First-principles data

Sc2Ni2Sn (space group P4/mbm) / r²SCAN / density: 6.44 g/cm³ / energy above competing phases: 12 meV/atom / cohesive energy: 4.72 eV/atom / states at Fermi level: 0.70 per eV per atom
GeS2 (space group P-3c1) / vdW-DF-cx / density: 3.66 g/cm³ / energy above competing phases: 73 meV/atom; vs experimental value: GeS2 (orthorhombic, Fdd2): density = 3.01 g/cm³
MgSc<sub>8</sub>(SH)<sub>6</sub>Se<sub>2</sub>S<sub>8</sub> (space group C2) / r²SCAN / density: 2.63 g/cm³ / energy above competing phases: 48 meV/atom / cohesive energy: 4.54 eV/atom
CsRh<sub>3</sub>O<sub>6</sub> (space group P4<sub>1</sub>) / r²SCAN / density: 5.89 g/cm³ / energy above competing phases: 34 meV/atom / cohesive energy: 4.50 eV/atom / states at Fermi level: 0.17 per eV per atom
Li<sub>2</sub>PdAu (space group Fm-3m) / r²SCAN / density: 9.70 g/cm³ / energy above competing phases: 11 meV/atom / cohesive energy: 3.16 eV/atom / states at Fermi level: 0.22 per eV per atom
MgZn<sub>2</sub>Be<sub>3</sub>Te<sub>6</sub> (space group Pna2<sub>1</sub>) / r2SCAN+rVV10 / density: 5.07 g/cm³ / energy above competing phases: 24 meV/atom / cohesive energy: 3.21 eV/atom
Al<sub>5</sub>SbSi<sub>2</sub>Te<sub>4</sub> (space group C2/m) / r2SCAN+D4 / density: 3.90 g/cm³ / energy above competing phases: 48 meV/atom
GdY2Sc2ZrO8(O2)2 (space group Cm) / r²SCAN / density: 5.46 g/cm³ / energy above competing phases: 134 meV/atom / cohesive energy: 6.50 eV/atom
VWIn (space group P4/nmm) / r²SCAN / density: 10.90 g/cm³ / cohesive energy: 4.93 eV/atom / states at Fermi level: 0.512 per eV per atom
CoZn2Ga (space group Cmmm) / r²SCAN / density: 6.95 g/cm³ / cohesive energy: 2.60 eV/atom / states at Fermi level: 0.367 per eV per atom
LaAsS (space group P4mm) / r2SCAN+rVV10 / density: 5.71 g/cm³ / energy above competing phases: 28 meV/atom / cohesive energy: 5.36 eV/atom / states at Fermi level: 0.12 per eV per atom
Au<sub>3</sub>AlO<sub>2</sub> (space group R-3m) / r²SCAN / density: 13.56 g/cm³ / cohesive energy: 4.61 eV/atom / states at Fermi level: 0.164 per eV per atom